{"formula": "rhombohedral barium metatitanate", "sg": "R3m", "xc": "r²SCAN", "calculated band gap [eV]": 2.7, "expt.": "BaTiO3 (P4mm): band gap = 3.2 eV (undoped)"}
{"formula": "Ba2CoAgC", "sg": "P4/mmm", "xc": "vdW-DF2", "remark": "without LO-TO splitting", "highest zone-center phonon [cm⁻¹]": 563}
{"formula": "Ag2Cu", "sg": "P4/nmm", "xc": "r²SCAN", "volume [Å³ per atom]": 15}
{"formula": "AgCuHgS4Sn", "sg": "I-4", "case": "+1.5% (001) biaxial strain", "xc": "HSE", "calculated band gap [eV]": 0.8}
{"formula": "Cu4Te4Ti", "sg": "I-42m", "xc": "HISS+SOC", "calculated smallest direct gap [eV]": 1.883}
{"formula": "HfNiPtSi2", "sg": "I-4m2", "xc": "rVV10", "density of states within about 0.2 eV of the Fermi level [states/eV per atom]": 0.639}
{"formula": "Sc2InAl3N6", "sg": "P-3m1", "xc": "GAM", "bulk modulus [GPa]": 200}
{"formula": "AsBIn3P3", "sg": "Cm", "xc": "MS-PBEl", "hole mass (harmonic mean over directions) [m_e]": 0.129}